DFT results

r2SCAN molecular dynamics run on Si(111) with singly terminated top-layer atoms (2.6 per nm² carrying Cl instead of H, any others keeping H), recoil ejection of Cl from the surface, one trajectory with 4.929 eV imparted along the outward normal to the topmost atom, Cl, held to the surface by 1 Cl-Si bond, 1.15 nm² surface cell at 0 K finished: instantaneous restoring force experienced by Cl at time 10.27 fs = 2.65 eV/Å, instantaneous restoring force experienced by Cl at time 22.81 fs = 2.28 eV/Å, instantaneous restoring force experienced by Cl at time 38.21 fs = 1.73 eV/Å, instantaneous restoring force experienced by Cl at time 55.81 fs = 0.96 eV/Å, instantaneous restoring force experienced by Cl at time 80.01 fs = 0.35 eV/Å
r2SCAN molecular dynamics run on initially adsorbate-free TiN(100) slab with Cl added at an areal density of 11.2 nm⁻², recoil ejection of Cl from the surface, one trajectory with 3.312 eV imparted along the outward normal to the topmost atom, Cl, held to the surface by 1 Cl-Ti bond, 0.71 nm² surface cell at 0 K (remark: the fragment may still share charge with the slab where its flight was stopped) finished: instantaneous restoring force experienced by Cl at time 14.25 fs = 2.13 eV/Å, instantaneous restoring force experienced by Cl at time 27.6 fs = 1.69 eV/Å, instantaneous restoring force experienced by Cl at time 47.24 fs = 0.85 eV/Å, instantaneous restoring force experienced by Cl at time 72.51 fs = 0.25 eV/Å